DFT results

compound	symmetry	case	theory	remark	electron affinity [eV]
ordered W0.5Mo0.5S2	-	ultrathin sheet	HSE	-	4.04
Zn2SrP2 (100) surface	#139	11.7 Å thick film	HISS	-	3.33
ZrCuTlSe3 (110) surface	#63	3.7 Å thick film	HISS+SOC	-	3.92
Cd5OS4 (100) surface	#119	4.1 Å thick film	GGA-PBEsol	doubtful: the cells may differ in a second way, such as a distortion that only some of them made, so their differences needn't come from the stated change	4.20
LaAt3	#63	ultrathin sheet, layer count 1	rVV10	-	3.84
PtZrSSe3	-	substitutional Sn on the Zr site (Sn_Zr) in a sheet, 1 out of 6	r²SCAN	doubtful	4.85
TlLi2Cl3 (010) surface	#71	12.8 Å thick film	mBEEF	-	2.85
Gd2O3	-	(11-20) film, about 7 Å thick, with Sc for the outermost Gd	HISS	-	1.69
CoFCl	-	neutral Cl monovacancy (V_Cl) in a sheet, 36-atom supercell	HISS	doubtful	4.46
NiPt3O8	#166	ultrathin sheet, 2 monolayers	HISS	-	6.64
stannite-type HgCu2SiTe4 (100) surface	-	9.1 Å thick film	GGA-PBEsol	-	4.78
In5NAs3Sb (11-20) surface	#160	4.2 Å thick film	SG4	-	3.63
SnInBr3 (0001) surface	#148	14.2 Å thick film	GGA-PBEsol	-	2.82
GaSF	Pnnm	sheet, 1 layer	HISS	-	4.19
Zn2HfO4	Pbam	(010) surface, 4.8 Å film	r2SCAN+rVV10	-	2.72
NbScO4 (110) surface	#12	11.1 Å thick film	HSE	-	2.91
Co2CuSrF8 (010) surface	#65	10.8 Å thick film	r2SCAN+rVV10	-	5.53
InAlPSb	R3m	(11-20) surface, 10.5 Å film	HSE	-	4.01
Ga6P2As3Sb (010) surface	#8	12.0 Å thick film	DFT-LDA	-	4.00
Pb3S2Se	Immm	(001) surface, 12.7 Å film	SG4	-	3.32
P2S3	#31	ultrathin sheet, 2 monolayers	HSE12s	-	3.32
SnCaSr (110) surface	#216	13.6 Å thick film	r²SCAN	-	2.74
Ca2SnTe3	Immm	(010) surface, 9.5 Å film	HSE	-	3.15
Cs3H2F (100) surface	#139	10.8 Å thick film	DFT-LDA	-	1.27
TiSi3C4 (010) surface	#8	4.7 Å thick film	HSE	-	4.24
Ca2PbSnO6	P21/c	(010) surface, 5.8 Å film	r2SCAN+rVV10	-	4.33
alpha-TeVO4	P21/c	(001) surface, 18.1 Å film	HSE	-	3.86
CaPb2Br6	-	sheet	rev-vdW-DF2	-	4.09
SnIrSe (010) surface	#14	9.5 Å thick film	mTASK	-	4.24
Na3LaCl6	R-3	(11-20) surface, 10.5 Å film	HISS	-	2.07
ZrTeS4	#12	ultrathin sheet, 2 monolayers	HSE06+D3	-	4.57
GaB4As5	Imm2	(100) surface, 3.5 Å film	HISS	-	3.79